An Y-site vacancy (V_Y) in bixbyite Y2O3 (charge +2, spin 3/2, on the Y site with 6 O at a mean 2.28 Å, about C2 symmetry, nucleus: Y with 6 O at 2.22 to 2.32 Å, 2.29 Å from the atom with the most spin, mean of 2 alike) was studied in r2SCAN on HSE06 geometries (remark: the state is in doubt; the ground state is unsure; the isotropic part lacks core polarization), where its ⁸⁹Y Fermi contact coupling a_iso equals 2.38 MHz and its anisotropic ⁸⁹Y hyperfine parameter b (A∥ = a + 2b) equals 0.09 MHz.